Simulation summary

ωB97X-D3(BJ) run on the reactant complex of the gas-phase reaction MoH2Cp2 + Si(OH)(NH2)3 → MoH(OSi(NH2)3)Cp2 + H2, singlet; second reactant: a molecular model of a silanol on nitride; surface modeled: silicon nitride finished: entropy at 298 K and 1 bar relative to the separated reactants = -170.2 J/(mol K), total Hirshfeld charge on the first reactant's atoms = 0.06 e
r²SCAN + T-matrix and Boltzmann transport run on 4H-CSi, substitutional Se on the C site (Se_C), polytype 4H, site C_h, q = +2, carrier scattering excluded, direction-averaged (remark: this method missed its lab check on dopants that give free carriers; the defect's scattering is probably a little low) finished: lattice thermal conductivity at 300 K (1e17 defects/cm³) = 426 W/(m K), lattice thermal conductivity at 300 K (1e18 defects/cm³) = 408 W/(m K), lattice thermal conductivity at 300 K (1e19 defects/cm³) = 326 W/(m K), lattice thermal conductivity at 300 K (1e20 defects/cm³) = 178 W/(m K)